Simulation summary

* Cs2PBr5 (I4mm): r2SCAN+rVV10 compression modulus 13 GPa
* NbFeGe (Amm2): r²SCAN compression modulus 173 GPa
* ordered TaSe1.5S0.5 (P-6m2): r2SCAN+rVV10 compression modulus 50 GPa
* NiPd3O6 (Cmmm): r2SCAN+U compression modulus 204 GPa
* Be4B6O12Se (I-43m): r²SCAN compression modulus 204 GPa
* SrIr4Si3 (P4/mmm): r²SCAN compression modulus 138 GPa
* BaTe3O7 (P2_1/c): r²SCAN compression modulus 38 GPa
* Ta3Mn4Ga (P4/mmm): r²SCAN compression modulus 176 GPa